According to r2SCAN+SOC, Ir$_{4}$Fe (I4/m) (remark: not the ground state) has a N(E) within ~0.4 eV of E$_{F}$ of 0.809 states/eV per atom, a maximum site-projected spin moment of 3.185 Bohr magnetons and a largest orbital moment magnitude on any atom of 0.092 Bohr magnetons.
At the DFT (r2SCAN) level, Zr$_{2}$S (Cmcm) shows a N(E) within ~0.4 eV of E$_{F}$ of 0.480 states/eV per atom.
At the PBEsol+SOC level, güggenite (Cu$_{2}$MgO$_{3}$) shows a N(E) within ~0.4 eV of E$_{F}$ of 0.361 states/eV per atom.
According to SOGGA11, NiSc$_{2}$Mg$_{2}$ (Fmmm) has a N(E) within ~0.4 eV of E$_{F}$ of 0.733 states/eV per atom.
At the DFT-PBEsol level, PbCuGeAs$_{3}$ (P1) shows a N(E) within ~0.4 eV of E$_{F}$ of 0.217 states/eV per atom, a frequency of the highest optical mode at Γ in the computed cell of 252.6 cm-1 and an enthalpy of mixing ΔH$_{mix}$ from the Cc end members CuGe$_{2}$As$_{3}$ and CuPb$_{2}$As$_{3}$ of 7.084 meV/atom.
At the DFT (r2SCAN) level, PtIrNb$_{6}$ (Pm$\bar{3}$) shows a N(E) within ~0.4 eV of E$_{F}$ of 0.849 states/eV per atom, a Hill shear modulus of 99.39 GPa, an isotropic Young's modulus in the Voigt–Reuss–Hill (VRH) scheme of 260.2 GPa, a frequency of the highest optical mode at Γ in the computed cell of 279.5 cm-1, an enthalpy of mixing ΔH$_{mix}$ from the Pm$\bar{3}$n end members Nb$_{3}$Pt and Nb$_{3}$Ir of -1.791 meV/atom and a ν$_{H}$ of 0.309.
According to r2SCAN+SOC, 312 MAX phase Ti$_{3}$C$_{2}$Sn has a N(E) within ~0.4 eV of E$_{F}$ of 0.326 states/eV per atom.
According to hybrid DFT (HSE06), TaFeNiAl (I-4m2) has a N(E) within ~0.4 eV of E$_{F}$ of 0.172 states/eV per atom, an electron spin polarization in an energy window around E$_{F}$ of 69.27 % and a maximum site-projected spin moment of 1.674 Bohr magnetons.
According to DFT (r2SCAN), CdZnPt$_{2}$Ba$_{2}$ (C2/m) has a N(E) within ~0.4 eV of E$_{F}$ of 0.431 states/eV per atom, a frequency of the highest optical mode at Γ in the computed cell of 177.6 cm-1 and an enthalpy of mixing ΔH$_{mix}$ from the P63/mmc end members BaPtZn and BaPtCd of -0.820 meV/atom.
At the MS2 level, In$_{5}$Tl$_{3}$S$_{4}$ (P3m1) shows a N(E) within ~0.4 eV of E$_{F}$ of 0.221 states/eV per atom.
According to PBEsol+D3(BJ)+SOC, LiSe8 (C2/m) has a N(E) within ~0.4 eV of E$_{F}$ of 0.285 states/eV per atom.
At the MS-B86bl level, Pt$_{3}$NiSi$_{8}$ (Pm$\bar{3}$m) shows a N(E) within ~0.4 eV of E$_{F}$ of 0.315 states/eV per atom.
According to DFT (r2SCAN), Cd$_{2}$Au$_{4}$YLa$_{5}$ (I4mm) (constrained to the La$_{5}$YAu$_{4}$Zn$_{2}$ lattice) has a N(E) within ~0.4 eV of E$_{F}$ of 0.830 states/eV per atom.
At the WC level, VCrW (Fmm2) shows a N(E) within ~0.4 eV of E$_{F}$ of 0.592 states/eV per atom.
At the HSE03 level, CaMgAu2 (P4/mmm) shows a N(E) within ~0.4 eV of E$_{F}$ of 0.349 states/eV per atom.
According to LDA+SOC, diamond-cubic germanium (Fd$\bar{3}$m) has a N(E) within ~0.4 eV of E$_{F}$ of 0.046 states/eV per atom.